{"formula": "Zr2TlN MAX phase", "xc": "phonons alone in PBEsol, at 300 K", "electron mean free path λ (300 K) [nm]": 7.5}
{"formula": "NbBe", "sg": "Cmcm", "xc": "phonons alone in PBEsol, at 300 K", "electron mean free path λ (300 K) [nm]": 2.8}
{"formula": "Zr2B2S", "sg": "R-3m", "xc": "phonons alone in PBEsol, at 300 K", "electron mean free path λ (300 K) [nm]": 10.0}
{"formula": "ScBeC", "sg": "P63/mmc", "xc": "phonons alone in PBEsol, at 300 K", "electron mean free path λ (300 K) [nm]": 8.9}
{"formula": "TaMoTc2", "sg": "Fm-3m", "xc": "phonons alone in r2SCAN, at 300 K", "electron mean free path λ (300 K) [nm]": 4.6}
{"formula": "LiLaBi2", "sg": "P4/nmm", "xc": "phonons alone in PBEsol, at 300 K", "electron mean free path λ (300 K) [nm]": 8.7}
{"formula": "rocksalt ScAs", "sg": "Fm-3m", "xc": "phonons alone in r2SCAN, at 300 K", "electron mean free path λ (300 K) [nm]": 30.2}
{"formula": "ThCoIn5", "sg": "P4/mmm", "xc": "phonons alone in PBEsol, at 300 K", "electron mean free path λ (300 K) [nm]": 8.2}
{"formula": "LiGe", "sg": "P4/mmm", "xc": "phonons alone in PBEsol, at 300 K", "electron mean free path λ (300 K) [nm]": 9.6}
{"formula": "NbMoN", "sg": "P4/nmm", "xc": "phonons alone in PBEsol, at 300 K", "electron mean free path λ (300 K) [nm]": 13.3}
{"formula": "Ca2MgCd", "sg": "Fm-3m", "xc": "phonons alone in PBEsol, at 300 K", "electron mean free path λ (300 K) [nm]": 9.3}
{"formula": "LiB", "sg": "P63/mmc", "xc": "phonons alone in PBEsol, at 300 K", "electron mean free path λ (300 K) [nm]": 14.7}
{"formula": "MgPdAg", "sg": "P4mm", "xc": "phonons alone in PBEsol, at 300 K", "electron mean free path λ (300 K) [nm]": 31.6}
{"formula": "Ba3Ge2C6H3", "sg": "R3m", "xc": "phonons alone in PBEsol, at 300 K", "electron mean free path λ (300 K) [nm]": 19.9}
{"formula": "Sc4SnN3", "sg": "P3m1", "xc": "phonons alone in PBEsol, at 300 K", "electron mean free path λ (300 K) [nm]": 16.5}
{"formula": "GaZr2GeTe2", "sg": "P-4m2", "xc": "phonons alone in PBEsol, at 300 K", "electron mean free path λ (300 K) [nm]": 14.8}